DFT results

crystal & space group & system & theory & remark & result & measured \\
\hline
hafnon (HfSiO$_{4}$) & - & (110) surface, thickness t = 4.6 Å & LDA & - & ionization potential 8.10 eV & - \\
Ti2SiGe3 & P2/c & - & PBEsol & - & density of states within about 0.4 eV of the Fermi level 0.367 states/eV per atom & - \\
4H-SiC & P63mc & (10-10) surface, 10.7 Å film, hydrogen-capped & revPBE+D3(BJ) & - & ionization potential 4.91 eV & - \\
Hf1 O3 Zn1 & R3c & - & r²SCAN & doubtful & mean distance from Zn to its 3 nearest neighbours 1.995 Å & - \\
ordered Li$_{2}$Ge$_{0.5}$Si$_{0.5}$S$_{3}$ & Cm & Mg substitutional on Li (site 2 of 2), sublattice concentration 1/12 & HSE06@PBE & - & theoretical widest gap near the Fermi level 1.975 eV; theoretical gap between filled and empty levels 0.774 eV; net spin moment of the cell 0.995 μB; largest spin moment on one atom 0.154 μB & - \\
C1 Hf5 N5 Zr1 & Cm & - & WC & doubtful: it includes the strain energy of another functional's geometry & energy of formation -2.00 eV per atom & - \\
C1 Hf4 N3 & C2/m & (010) surface, thickness t = 8.0 Å & PBEsol & - & surface energy 3.30 J/m² & - \\
Cu1 O4 Sr2 & I4/mmm & - & MACE-MPA-0 (machine-learned potential) & - & energy of formation -1.95 eV per atom & - \\
ordered Sr$_{0.625}$Ca$_{0.375}$ & I4/mmm & - & r2SCAN+D4 & - & density of states within about 0.4 eV of the Fermi level 1.177 states/eV per atom & - \\
Co1 Rh1 & R-3m & (11-20) surface, thickness t = 7.8 Å & PBEsol & - & work function 4.49 eV & - \\
NbMoCN & P3m1 & - & optB88-vdW & - & density of states within about 0.4 eV of the Fermi level 0.317 states/eV per atom & - \\
rocksalt TiN & Fm-3m & Sn substitutional on Ti, sublattice concentration 1/16 & LAK & doubtful: it includes the strain energy of another functional's geometry & substitution energy 6.43 eV & - \\
Sc1 Si1 Zn1 & P-6m2 & Ge substitutional on Si, sublattice concentration 1/12 & PBE & - & density of states within about 0.4 eV of the Fermi level 0.421 states/eV per atom & - \\
NiAs-type CrTe & P63/mmc & (10-10) surface, 14.3 Å film & PBE & - & net moment 1.98 μB per atom & - \\
TiSnSe4 & P-3m1 & neutral Ti-on-Sn antisite, 24-atom cell, from the pure elements & SevenNet-l3i5 (machine-learned potential) & doubtful: it includes the strain energy of another functional's geometry & defect formation energy -2.73 eV & - \\
ordered HfSi$_{0.5}$Ge$_{0.5}$O$_{4}$ & P-1 & - & PBE & doubtful: it includes the strain energy of another functional's geometry & energy of formation -2.72 eV per atom & - \\
Al2 As1 Ga1 P2 & P3m1 & (11-20) surface, thickness t = 5.9 Å & HSE06@PBE & - & theoretical smallest direct gap 1.128 eV & - \\
Al1 As1 Mn2 & P2$_{1}$ & (100) surface, thickness t = 9.4 Å & r²SCAN & - & net moment 1.46 μB per atom & - \\
Al1 As1 Ga2 P2 & P3m1 & neutral P-on-Al antisite defect, 24-atom supercell, elemental reference states & PBEsol & doubtful & defect formation energy 2.51 eV & - \\
ordered In$_{0.5}$Ga$_{0.5}$Sb & P3m1 & (11-20) surface, thickness t = 4.5 Å & SCAN & - & ionization potential 5.19 eV & - \\
BaO2 & Pnma & neutral O vacancy (site 1 of 2), 24-atom cell & PBE & - & theoretical widest gap near the Fermi level 3.276 eV; theoretical gap between filled and empty levels 3.276 eV & - \\
Bi3 Sb1 Te6 & Cm & free-standing 2D crystal, 2 layers thick & PBEsol+D3 & - & ionization potential 4.94 eV & - \\
eta-AuSn4 & Ccce & (001) surface, 6.5 Å film & PBEsol & - & mean distance to the nearest neighbour 2.696 Å; distance between the film's outermost nuclei 4.853 Å; shortest distance between two atoms 2.679 Å & - \\
ordered AsSbSe$_{0.5}$Te$_{2.5}$ & Cm & P substitutional on Te (site 3 of 5), sublattice concentration 1/15 & LDA & doubtful & net spin moment of the cell 0.000 μB; largest spin moment on one atom 0.000 μB & - \\
Li1 S4 Ta2 & P-3m1 & - & LDA (VWN) & - & density of states within about 0.2 eV of the Fermi level 0.391 states/eV per atom & - \\
C1 N1 Nb1 Ti1 & R3m & (11-20) surface, thickness t = 6.2 Å & PBE & - & work function 3.76 eV & - \\
simple cubic Ge & Pm-3m & - & PBE & - & density of states within about 0.4 eV of the Fermi level 0.503 states/eV per atom & - \\
O2 Ti1 & P3$_{2}$21 & - & SCAN & doubtful: it includes the strain energy of another functional's geometry & energy of formation -3.23 eV per atom & O2 Ti1 (rutile, P42/mnm): formation enthalpy -3.15 eV/atom (298 K) \\
ordered ScIn$_{0.5}$Al$_{0.5}$O$_{3}$ & R3 & neutral O self-interstitial, 40-atom supercell & r²SCAN & - & theoretical widest gap near the Fermi level 4.466 eV; theoretical gap between filled and empty levels 4.466 eV & - \\
Sn1 Ti2 & P6$_{3}$/mmc & (11-20) surface, thickness t = 7.0 Å & PBEsol & - & surface energy 1.60 J/m² & - \\
Cl1 Fe1 O3 Sr2 & P4/nmm & (100) surface, thickness t = 7.7 Å & PBEsol & not the ground state & net moment 0.62 μB per atom & - \\
Cd6 S5 Te1 & P3m1 & Li substitutional on Cd (site 4 of 6), 16.7% Li-doped & LDA & - & theoretical widest gap near the Fermi level 0.729 eV; theoretical gap between filled and empty levels 0.000 eV & - \\